DFT results

r2SCAN run on HfPt on amorphous HfO2 (remark: a learned potential made the glass) finished: work function of the parted electrode = 3.68 eV, unrelaxed work of separation = 3.35 J/m²
r2SCAN run on PtW–HfO2 interface (remark: a learned potential made the glass) finished: work function of the parted electrode = 4.69 eV, unrelaxed work of separation = 2.37 J/m²
r2SCAN run on La3Pt–ZrO2 interface (remark: a learned potential made the glass) finished: work function of the parted electrode = 2.71 eV
r2SCAN run on SbTa–ZrO2 interface (remark: a learned potential made the glass) finished: work function of the parted electrode = 4.43 eV, unrelaxed work of separation = 0.454 J/m²
r2SCAN run on La3Au–Al2O3 interface (remark: a learned potential made the glass) finished: work function of the parted electrode = 2.66 eV
r2SCAN run on Y3Ta–HfO2 interface (remark: a learned potential made the glass) finished: work function of the parted electrode = 3.02 eV
r2SCAN run on PtRe–ZrO2 interface (remark: a learned potential made the glass) finished: work function of the parted electrode = 4.81 eV, unrelaxed work of separation = 2.01 J/m²
r2SCAN run on Pt3Ti on amorphous ZrO2 (remark: a learned potential made the glass) finished: work function of the parted electrode = 4.57 eV, unrelaxed work of separation = 2.02 J/m²
r2SCAN run on La–Al2O3 interface (remark: a learned potential made the glass) finished: work function of the parted electrode = 2.75 eV
r2SCAN run on CrIr–HfO2 interface (remark: a learned potential made the glass) finished: work function of the parted electrode = 4.39 eV, unrelaxed work of separation = 2.89 J/m²
r2SCAN run on AuSr–Al2O3 interface (remark: a learned potential made the glass) finished: work function of the parted electrode = 2.49 eV, unrelaxed work of separation = 1.71 J/m²
r2SCAN run on BaSi–HfO2 interface (remark: a learned potential made the glass) finished: work function of the parted electrode = 2.31 eV, unrelaxed work of separation = 2.00 J/m²
r2SCAN run on Ba3Pt–HfO2 interface (remark: a learned potential made the glass) finished: work function of the parted electrode = 2.27 eV
r2SCAN run on PtV on amorphous ZrO2 (remark: a learned potential made the glass) finished: work function of the parted electrode = 4.16 eV, unrelaxed work of separation = 2.98 J/m²
r2SCAN run on CaMg–HfO2 interface (remark: a learned potential made the glass) finished: work function of the parted electrode = 2.84 eV
r2SCAN run on HfNb on amorphous HfO2 (remark: a learned potential made the glass) finished: work function of the parted electrode = 3.60 eV, unrelaxed work of separation = 3.75 J/m²
r2SCAN run on AgHf–Al2O3 interface (remark: a learned potential made the glass) finished: work function of the parted electrode = 3.78 eV, unrelaxed work of separation = 1.55 J/m²
r2SCAN run on PtSn on amorphous ZrO2 (remark: a learned potential made the glass) finished: work function of the parted electrode = 4.41 eV, unrelaxed work of separation = 0.540 J/m²
r2SCAN run on Sr3Pt–HfO2 interface (remark: a learned potential made the glass) finished: work function of the parted electrode = 2.60 eV
r2SCAN run on BePt–ZrO2 interface (remark: a learned potential made the glass) finished: work function of the parted electrode = 4.27 eV, unrelaxed work of separation = 2.63 J/m²
r2SCAN run on Ca3Pt–Al2O3 interface (remark: a learned potential made the glass) finished: work function of the parted electrode = 2.71 eV
r2SCAN run on TaSi–Al2O3 interface (remark: a learned potential made the glass) finished: work function of the parted electrode = 4.33 eV, unrelaxed work of separation = 1.46 J/m²
r2SCAN run on AuPd–Al2O3 interface (remark: a learned potential made the glass) finished: work function of the parted electrode = 5.11 eV, unrelaxed work of separation = 0.760 J/m²
r2SCAN run on PtTa on amorphous Al2O3 (remark: a learned potential made the glass) finished: work function of the parted electrode = 4.35 eV, unrelaxed work of separation = 2.45 J/m²
r2SCAN run on FePt–HfO2 interface (remark: a learned potential made the glass) finished: work function of the parted electrode = 4.90 eV, unrelaxed work of separation = 1.99 J/m²
r2SCAN run on AlPt on amorphous HfO2 (remark: a learned potential made the glass) finished: work function of the parted electrode = 4.38 eV, unrelaxed work of separation = 2.06 J/m²
r2SCAN run on Ca–HfO2 interface (remark: a learned potential made the glass) finished: work function of the parted electrode = 2.87 eV
r2SCAN run on AlSr–HfSiO4 interface (remark: a learned potential made the glass) finished: work function of the parted electrode = 2.63 eV, unrelaxed work of separation = 2.45 J/m²
r2SCAN run on Sb–ZrO2 interface (remark: a learned potential made the glass) finished: work function of the parted electrode = 4.34 eV, unrelaxed work of separation = 0.275 J/m²
r2SCAN run on TaSi3–Al2O3 interface (remark: a learned potential made the glass) finished: work function of the parted electrode = 4.62 eV, unrelaxed work of separation = 1.29 J/m²
r2SCAN run on LaTa–HfSiO4 interface (remark: a learned potential made the glass) finished: work function of the parted electrode = 2.67 eV, unrelaxed work of separation = 2.09 J/m²
r2SCAN run on AlPt–HfSiO4 interface (remark: a learned potential made the glass) finished: work function of the parted electrode = 4.48 eV, unrelaxed work of separation = 1.30 J/m²